| compound | system | method | remark | ¹¹⁵In quadrupolar coupling constant C_Q [MHz] | asymmetry ηQ of the quadrupole coupling tensor |
|---|---|---|---|---|---|
| amorphous ternary oxide containing indium and gallium in a mole ratio of 2 to 1 | In atom (bonded to 5 O; 3.56 Å from the defect) at interstitial H (charge -1; as H on metal; nearest metals In at 1.8 Å, In at 2.3 Å, Ga at 2.5 Å, In at 3.2 Å and Ga at 3.5 Å) | DFT-r2SCAN | such values missed their lab check, which had only other elements; a learned potential made the glass; usually not the lowest form at this charge | 367 | 0.08 |